DFT results

LDA predicts that a 2D sheet of HfSeTe (No. 164) (2-layer) has a cleavage energy of 0.34 J/m².
PBE+D3(BJ) predicts that a 2D sheet of tetragonal SnO (2-layer) has a cleavage energy of 0.57 J/m².
PBE+D3(BJ) gives a 2D sheet of Sc$_{5}$Cl$_{8}$ (No. 12) (1L) a cleavage energy of 0.30 J/m².
PET-MAD-S 1.6+D3(BJ) (machine-learned potential) gives a 2D sheet of PtSnS$_{4}$ (No. 12) (1L) a cleavage energy of 0.35 J/m².